First-principles data

According to DFT-r2SCAN, AcBC2N2 [P21/m] has a net magnetization of 0.00 μB per atom.
At the DFT-PBE level, tetragonal BaMgSn [P4/nmm] shows a net magnetization of 0.00 μB per atom.
According to r2SCANh, monoclinic SrAcCuH6 [Cm] has a net magnetization of 0.00 μB per atom.
According to r2SCAN+rVV10, monoclinic TlCu3S2 [C2/m] has a net magnetization of 0.00 μB per atom.
At the r2SCAN+rVV10 level, LiCuPtI6 [C2] shows a net magnetization of 0.00 μB per atom.
According to r2SCAN+U+rVV10, tetragonal potassium hexachloromolybdate(IV) [I4/m] has a net magnetization of 0.00 μB per atom.
At the DFT-r2SCAN level, hexagonal TaVH2Se4 [P-6m2] shows a net magnetization of 0.00 μB per atom.
According to r2SCAN+U, monoclinic Cd2VTcO6 [P21/c] has a net magnetization of 0.00 μB per atom.
According to r2SCAN+rVV10, rhombohedral MgVO3 [R-3] has a net magnetization of 0.00 μB per atom.
According to HSEsol, LiSr2AlO4 [I-4] has a net magnetization of 0.00 μB per atom.
According to r2SCAN+rVV10, monoclinic Na4TlI3Br2 [C2/m] has a net magnetization of 0.00 μB per atom.
At the r2SCAN+rVV10 level, orthorhombic Cs2AuVS4 [Fddd] shows a net magnetization of 0.00 μB per atom.